At the r²SCAN level, the point defect Ti_Ta in Ir2 Ta1 (Pnma) (1 of 8 replaced) shows a density of states within about 0.4 eV of the Fermi energy of 0.519 states/eV per atom.
At the r2SCAN+rVV10 level, a neutral Se vacancy in a sheet of PtPdTe3Se (24-atom cell) shows a density of states within about 0.4 eV of the Fermi energy of 0.382 states/eV per atom.
At the GGA-PBEsol level, La8 S1 Sb2 Se1 Te4 (C2/m) shows a density of states within about 0.4 eV of the Fermi energy of 0.539 states/eV per atom, a VRH shear modulus G of 31.48 GPa, a VRH-averaged elastic modulus E of 81.17 GPa, an enthalpy of mixing ΔH_mix from the P2/m end members La4SbTe2Se and La4SbTe2S of 0.492 meV atom⁻¹, a Poisson's ratio (Hill) of 0.289 and a longitudinal sound speed in the polycrystalline material of 4.020 km s⁻¹.
According to HSE, the point defect v_Mg^{×} (14-fold site) in Ca1 Cu6 Mg6 (P6/mmm) (39-atom supercell) has a density of states within about 0.4 eV of the Fermi energy of 0.340 states/eV per atom.
According to HISS, the point defect v_Se^{×} (site 1 of 5) in a sheet of Hf2 S1 Se5 Ta1 (27-atom supercell) (remark: doubtful) has a density of states within about 0.4 eV of the Fermi energy of 0.214 states/eV per atom.
According to r²SCAN, Al2 Au1 Ti1 (P4/mmm) has a density of states within about 0.4 eV of the Fermi energy of 0.446 states/eV per atom.
According to r²SCAN, Al4 Ca2 Pd5 Pt1 (Cmmm) (remark: doubtful) has a density of states within about 0.4 eV of the Fermi energy of 0.259 states/eV per atom.
According to optB88-vdW, a neutral In-on-Nb antisite (site 2 of 4) in Nb15In (Pm-3m) (32-atom cell) has a density of states within about 0.4 eV of the Fermi energy of 1.047 states/eV per atom.
According to OFR2, the point defect Ar_i^{×} in Al5 Ni1 Sc3 (P31m) (27-atom supercell) has a density of states within about 0.4 eV of the Fermi energy of 0.391 states/eV per atom.
At the HSEsol level, the point defect O_i^{×} in Pd6 Zn1 Zr1 (P4/mmm) (32-atom supercell) shows a density of states within about 0.4 eV of the Fermi energy of 0.330 states/eV per atom.
According to HSE03, perovskite Ti3AlC has a density of states within about 0.4 eV of the Fermi energy of 0.514 states/eV per atom.
At the r2SCAN+D3(BJ)-ATM level, Cl substituting for Te in Zr6RuTe2 (P31m) (1 in 6) shows a density of states within about 0.4 eV of the Fermi energy of 0.746 states/eV per atom.
According to r²SCAN, the point defect Ga_Al in Al4 Ba1 Zn3 (P4/mmm) (1 of 16 replaced) has a density of states within about 0.4 eV of the Fermi energy of 0.317 states/eV per atom.
At the LDA level, Bi substituting for Co in CoSn2 (I4/mcm) (1 in 8) shows a density of states within about 0.4 eV of the Fermi energy of 0.673 states/eV per atom.
According to HSE03, Pd1 Sr2 Zn5 (P21/m) has a density of states within about 0.4 eV of the Fermi energy of 0.425 states/eV per atom.
At the r2SCAN+SOC level, the point defect v_Pt^{×} (site 2 of 4) in In1 Pt9 Ti2 (P4/mmm) (24-atom supercell) shows a density of states within about 0.4 eV of the Fermi energy of 0.388 states/eV per atom.
According to GGA-PBEsol, the point defect N_O in Ca3 O1 Zn1 (R-3m) (1 of 7 replaced) has a density of states within about 0.4 eV of the Fermi energy of 0.621 states/eV per atom.
According to LDA, As substituting for Sb in GaAlSb2 (C222) (1 in 16) (remark: doubtful: the cells may differ in a second way, such as a distortion that only some of them made, so their differences needn't come from the stated change) has a density of states within about 0.4 eV of the Fermi energy of 0.370 states/eV per atom.
At the optB88-vdW level, La2 Mn3 P4 Rh1 (P-4m2) shows a density of states within about 0.4 eV of the Fermi energy of 0.815 states/eV per atom.
According to SOGGA, the point defect Ru_Ir in D019 WIr3 (P63/mmc) (1 of 18 replaced) has a density of states within about 0.4 eV of the Fermi energy of 0.525 states/eV per atom.
According to r²SCAN, the point defect Fe_Pt in Pt1 V7 (Im-3m) (1 of 4 replaced) (remark: doubtful: the average over energy may be far from the value at the Fermi level itself, and can even change the other way) has a density of states within about 0.4 eV of the Fermi energy of 1.104 states/eV per atom.
According to r2SCAN+SOC, the point defect v_Rh^{×} (site 2 of 3) in Ga1 La2 Rh4 Sn3 (P-4m2) (30-atom supercell) has a density of states within about 0.4 eV of the Fermi energy of 0.616 states/eV per atom.
According to HSE, the point defect Ti_Pt^{×} in Pt1 Si4 Ti3 (Pm) (32-atom supercell) has a density of states within about 0.4 eV of the Fermi energy of 0.405 states/eV per atom.
At the r2SCAN+rVV10+SOC level, the point defect Hf_Ti in Ni2 Te3 Ti1 (P21/m) (1 of 4 replaced) shows a density of states within about 0.4 eV of the Fermi energy of 0.755 states/eV per atom.
According to r²SCAN, a neutral P-on-Sb antisite in Ca2Sc2Sb2P (I4/mmm) (35-atom cell) has a density of states within about 0.4 eV of the Fermi energy of 0.573 states/eV per atom.
According to HISS, the point defect In_Sn in Ir1 Sn1 Zr1 (P-62c) (1 of 12 replaced) has a density of states within about 0.4 eV of the Fermi energy of 0.236 states/eV per atom.
At the SOGGA level, Ni4Ga3Ge (R3) shows a density of states within about 0.4 eV of the Fermi energy of 0.289 states/eV per atom.
According to HSE, the point defect Ni_Si (10-fold site) in Ir3 Ru1 Si2 (Pmc21) (x_Ni = 12.5%) has a density of states within about 0.4 eV of the Fermi energy of 0.399 states/eV per atom.
At the r²SCAN level, Nb9 Ni2 Pt16 (Immm) (dopants close together) shows a density of states within about 0.4 eV of the Fermi energy of 0.560 states/eV per atom and an E(pair) − E(isolated defects) of 0.120 eV.
At the r²SCAN level, Co5 Ni1 Pt6 (Immm) shows a density of states within about 0.4 eV of the Fermi energy of 0.837 states/eV per atom, a spin polarization near the Fermi level of -62.58 % and a highest spin moment of any atom of 2.227 μ_B.
At the optB86b-vdW level, the point defect Bi_Sn in a sheet of Ni1 S3 Sn1 Ti1 (1 of 6 replaced) shows a density of states within about 0.4 eV of the Fermi energy of 0.427 states/eV per atom.
At the r2SCAN+SOC level, the point defect Cd_Pt (site 1 of 2) in D024 TiPt3 (P63/mmc) (1 of 24 replaced) shows a density of states within about 0.4 eV of the Fermi energy of 0.561 states/eV per atom.